{"formula": "diamond cubic elemental silicon", "sg": "Fd-3m", "case": "Li_i-Zn_Si complex, charge 0, spin 1/2, about C1 symmetry, nucleus: Si with 4 Si at 2.35 to 2.36 Å, 3.81 Å from the atom with the most spin", "xc": "r2SCAN on HSE06 geometries", "remark": "probably depends on the cell's size; the isotropic part lacks core polarization", "²⁹Si isotropic hf coupling (Axx + Ayy + Azz)/3 [MHz]": -8.20, "²⁹Si dipolar hyperfine coupling T (A∥ = a_iso + 2T) [MHz]": -3.10}
{"formula": "sinoite (disilicon dinitride oxide)", "case": "point defect Co_Si, charge -1, spin 2, about C1 symmetry, nucleus: Si with 1 O at 1.63 Å and 3 N at 1.68 to 1.73 Å, 3.01 Å from the atom with the most spin", "xc": "DD-PBE0 on HSE06 geometries", "remark": "the isotropic part lacks core polarization", "²⁹Si isotropic hf coupling (Axx + Ayy + Azz)/3 [MHz]": 2.11, "²⁹Si dipolar hyperfine coupling T (A∥ = a_iso + 2T) [MHz]": -0.35}
{"formula": "4H-carborundum", "case": "F_C-Al_Si complex, 4H polytype, charge +1, spin 1/2, on the hexagonal site of Si and the quasi-cubic site of C, about Cs symmetry, nucleus: Si with 4 C at 1.87 to 1.91 Å, 2.89 Å from the atom with the most spin, mean of 2 alike", "xc": "PBEsol on HSE06 geometries", "remark": "this charge is never the stable one; the isotropic part lacks core polarization", "²⁹Si isotropic hf coupling (Axx + Ayy + Azz)/3 [MHz]": -27.4, "²⁹Si dipolar hyperfine coupling T (A∥ = a_iso + 2T) [MHz]": -1.02}
{"formula": "zinc-blende SiGe", "case": "point defect Ag_Si, an ordered alloy, charge -2, spin 1/2, about C1 symmetry, nucleus: Si with 4 Ge at 2.40 to 2.41 Å, 6.01 Å from the atom with the most spin", "xc": "PBEsol on HSE06 geometries", "remark": "the isotropic part lacks core polarization", "²⁹Si isotropic hf coupling (Axx + Ayy + Azz)/3 [MHz]": -16.7, "²⁹Si dipolar hyperfine coupling T (A∥ = a_iso + 2T) [MHz]": -3.43}
{"formula": "HfSiO4", "sg": "I41/amd", "case": "Si on Hf's site next to Y on Hf's site, charge 0, spin 1/2, about Cs symmetry, nucleus: Si with 4 O at 1.59 to 1.65 Å, 3.1 Å from the atom with the most spin", "xc": "PBEsol on HSE06 geometries", "remark": "a lower, rearranged state exists; the isotropic part lacks core polarization", "²⁹Si isotropic hf coupling (Axx + Ayy + Azz)/3 [MHz]": 6.01, "²⁹Si dipolar hyperfine coupling T (A∥ = a_iso + 2T) [MHz]": -0.14}
{"formula": "α-quartz silicon dioxide", "sg": "P3221", "case": "point defect Tc_Si, charge 0, spin 1/2, about C2 symmetry, nucleus: Si with 4 O at 1.61 to 1.62 Å, 3.16 Å from the atom with the most spin, mean of 2 alike", "xc": "r2SCAN on HSE06 geometries", "remark": "the ground state is unsure; the isotropic part lacks core polarization", "²⁹Si isotropic hf coupling (Axx + Ayy + Azz)/3 [MHz]": -22.2, "²⁹Si dipolar hyperfine coupling T (A∥ = a_iso + 2T) [MHz]": -1.79}
{"formula": "β-Si3N4", "sg": "P63/m", "case": "Al on Si's site next to B on Si's site, charge -1, spin 1/2, about Cs symmetry, nucleus: Si with 4 N at 1.71 to 1.78 Å, 1.78 Å from the atom with the most spin", "xc": "DD-PBE0 on HSE06 geometries", "remark": "the isotropic part lacks core polarization", "²⁹Si isotropic hf coupling (Axx + Ayy + Azz)/3 [MHz]": 29.9, "²⁹Si dipolar hyperfine coupling T (A∥ = a_iso + 2T) [MHz]": -0.48}